Calculated properties

formula & system & method & remark & decadic logarithm of the barrier-crossing frequency per vacant site in s⁻¹ from the gas at 1 Torr and 25 °C & decadic logarithm of the barrier-crossing frequency per vacant site in s⁻¹ from the gas at 1 Torr and 250 °C & decadic logarithm of the barrier-crossing frequency per vacant site in s⁻¹ from the gas at 1 Torr and 600 °C \\
\hline
α-quartz SiO$_2$(0001) with a surface F density of 9.7 nm⁻² & etch step (*O)2SiF2 + FNO(g) → (*O)SiF3 + *ONO (FNO breaking the Si-O back bond), 1.44 nm² slab model & transition-state theory on RPBE//r2SCAN+rVV10 & r2SCAN+rVV10 missed its lab check on barriers; a lower path may exist & -22.2 & -12.5 & -7.1 \\